C11H15FN2O5 (space group C2) by r2SCAN+rVV10 -> electron DOS effective mass 7.9 mₑ, N_c at room temperature 5.6e+20 cm^-3, CB1–CB2 separation 0.02 eV, valence-band hole effective mass 4.6 mₑ, hole DOS mass m_dh 5.3 mₑ, effective density of states for holes at room temperature 3e+20 cm^-3
C8H6ClN3O (space group P-1) by r2SCAN+rVV10 -> electron DOS effective mass 4.9 mₑ, N_c at room temperature 2.8e+20 cm^-3, CB1–CB2 separation 0.09 eV, valence-band hole effective mass 6.4 mₑ, hole DOS mass m_dh 7.7 mₑ, effective density of states for holes at room temperature 5.4e+20 cm^-3
Zn(NH₃)₂Se₄ (space group P2₁, monoclinic) by r2SCAN+rVV10 -> electron DOS effective mass 1.7 mₑ, N_c at room temperature 5.7e+19 cm^-3, CB1–CB2 separation 0.17 eV, valence-band hole effective mass 1.7 mₑ, hole DOS mass m_dh 2.7 mₑ, effective density of states for holes at room temperature 1.1e+20 cm^-3
C₈H₆BrNS₂ (space group P2₁, monoclinic) by r2SCAN+rVV10 -> electron DOS effective mass 9.2 mₑ, N_c at room temperature 7e+20 cm^-3, CB1–CB2 separation 0.00 eV, valence-band hole effective mass 5.5 mₑ, hole DOS mass m_dh 7.7 mₑ, effective density of states for holes at room temperature 5.4e+20 cm^-3